Computed values

When the surface reaction cyclo[C(C(CH)(CH3))CHCHC(CH3)CHCH](a) → cyclo[C(C(CH)(CH3))CHCHC(CH2)CHCH](a) + H(a) on the Ru(10-11) facet is calculated with optB88-vdW//rev-vdW-DF2 (remark: the same calculation in rev-vdW-DF2 missed its lab check), the barrier height from the adsorbed reactant to the transition state is 0.35 eV.
We ran optB88-vdW//rev-vdW-DF2 on the reaction cyclo[C(CH2CH3)(SiI3)CHCHCHCH]* → cyclo[C(CH2CH3)(SiI2)CHCHCHCH]* + I* on Si-terminated CoSi2(111) (remark: the same calculation in rev-vdW-DF2 missed its lab check) and found that its barrier height from the adsorbed reactant to the transition state is 0.47 eV and its apparent activation barrier, referenced to the gas-phase reactant is -0.49 eV.
When loss of one H atom from adsorbed CH2C(CH2)N to the surface, forming CH2C(CH)N* and H*, on Al-terminated CuAl2(001) (θ phase) is calculated with rev-vdW-DF2 (remark: this method missed its lab check; the surface itself rearranges), the barrier height from the adsorbed reactant to the transition state is 1.97 eV.
We ran optB88-vdW//rev-vdW-DF2 on CH3N(CH3)CH2CN(CH3)CH3(ads) → CH3N(CH3)CCH2(ads) + N(CH3)2(ads) on mixed-terminated (Al/Ni) NiAl(110) (remark: the same calculation in rev-vdW-DF2 missed its lab check) and found that its barrier height from the adsorbed reactant to the transition state is 0.56 eV.
When the reaction MoO2N* → MoO2* + N* on Mo/N-terminated β-Mo2N(001) is calculated with optB88-vdW//rev-vdW-DF2 (remark: the same calculation in rev-vdW-DF2 missed its lab check), the barrier height from the adsorbed reactant to the transition state is 0.82 eV.
We ran optB88-vdW//rev-vdW-DF2 on the loss of one H atom from adsorbed CH3CHNH to the Rh(111) surface, leaving CH3CNH* and H* (remark: the same calculation in rev-vdW-DF2 missed its lab check) and found that its barrier height from the adsorbed reactant to the transition state is 0.47 eV and its apparent activation barrier, referenced to the gas-phase reactant is -1.11 eV.
We ran optB88-vdW//rev-vdW-DF2 on the reaction HCl* → Cl* + H* on Si-terminated tetragonal MoSi2(112) precovered with 3.2 Cl per nm² (1.24 nm² surface supercell) (remark: the same calculation in rev-vdW-DF2 missed its lab check on clean surfaces' barriers) and found that its barrier height from the adsorbed reactant to the transition state is 0.43 eV, its reverse activation barrier from the separately adsorbed products is 1.64 eV and its change in transition-state energy from the clean surface, with both energies relative to the gas is 0.08 eV.
We ran RPBE//rev-vdW-DF2 on N(CH3)2 ligand loss from adsorbed Al(N(CH3)2)(acac) giving surface-bound Al(acac) and N(CH3)2 species on RhAl(110) (Al/Rh-terminated) (acac: acetylacetonate) and found that its barrier height from the adsorbed reactant to the transition state is 0.78 eV.
We ran rev-vdW-DF2 on the dissociation of adsorbed CH3N(CH3)NH to adsorbed N(CH3)2 and NH on N-terminated ε-TaN(10-11) (remark: this method missed its lab check) and found that its barrier height from the adsorbed reactant to the transition state is 0.27 eV.
We ran optB88-vdW//rev-vdW-DF2 on the reaction W(N(CH3)2)* → W(CH3NCH2)* + H* on W(110) (remark: the same calculation in rev-vdW-DF2 missed its lab check) and found that its barrier height from the adsorbed reactant to the transition state is 0.74 eV.
We ran r2SCAN+rVV10//rev-vdW-DF2 on the reaction CCHOH* → CCHO* + H* on Ir(111) (remark: the same calculation in rev-vdW-DF2 missed its lab check) and found that its barrier height from the adsorbed reactant to the transition state is 0.64 eV.
We ran optB88-vdW//rev-vdW-DF2 on the elementary step CH3CH2CH* → CH3CH2C* + H* at the Al/Sc-terminated (111) surface of Al3Sc (remark: the same calculation in rev-vdW-DF2 missed its lab check) and found that its barrier height from the adsorbed reactant to the transition state is 1.28 eV.
We ran optB88-vdW//rev-vdW-DF2 on fluorine loss from adsorbed SiH2F (SiH2F* → SiH2* + F*) on the Si/Ti-terminated C54-TiSi2(131) slab with bulk axes a < b < c (remark: the same calculation in rev-vdW-DF2 missed its lab check) and found that its barrier height from the adsorbed reactant to the transition state is 0.03 eV.
We ran rev-vdW-DF2 on the reaction CH3CHCH* → CH2CHCH* + H* on Si-terminated MnP-type RhSi(011) (axes b < a < c) (remark: this method missed its lab check) and found that its barrier height from the adsorbed reactant to the transition state is 0.94 eV.
When the dissociation of adsorbed Mo(C6H6) into adsorbed Mo and adsorbed C6H6 on the Si-terminated Mo3Si(110) surface is calculated with RPBE//rev-vdW-DF2 (remark: a much lower path may exist; DFT didn't follow the whole path), the barrier height from the adsorbed reactant to the transition state is 2.87 eV.
When the splitting of Ta(C2H4)(CH3)3Cl* into Ta(CH3)3Cl* and C2H4* on the Al3Ta(110) surface with aluminum as the outermost layer is calculated with RPBE//rev-vdW-DF2 (remark: a lower path, on which other bonds change too, may exist), the barrier height from the adsorbed reactant to the transition state is 1.25 eV.